First-principles data

Within r2SCAN, TiCuAu (space group I4mm) is found to have a total magnetic moment per atom of 0.18 Bohr magnetons per atom.